At the DFT-r2SCAN level, an O atom (bonded to 2 In and 1 Ga; to 3 In and 1 Ga without the defect; 2.47 Å from the defect) at an O vacancy (charge +2; the missing O was bonded to 3 In and 1 Ga; nearest metals In at 2.2 Å, Ga at 2.3 Å, In at 2.3 Å, In at 2.8 Å and Ga at 3.1 Å) in indium gallium oxide (amorphous, 3 In per 1 Ga) (remark: such values missed their lab check; a learned potential made the glass) shows a ¹⁷O quadrupole coupling constant (C_Q) of 5.36 MHz and an EFG asymmetry parameter η of 0.57.
At the LAK on r2SCAN geometries level, an O atom (bonded to 2 In and 1 Ga; 3.49 Å from the defect) at an O vacancy holding two H (charge +2; as one H on metal and a hydroxyl; the missing O was bonded to 1 In and 2 Ga; nearest metals In at 2.0 Å, Ga at 2.2 Å, Ga at 2.2 Å, Ga at 3.2 Å and In at 3.3 Å) in indium gallium oxide (amorphous, 1 In per 1 Ga) (remark: such values missed their lab check; a learned potential made the glass; the structure isn't a minimum in HSE06) shows a ¹⁷O quadrupole coupling constant (C_Q) of 4.85 MHz.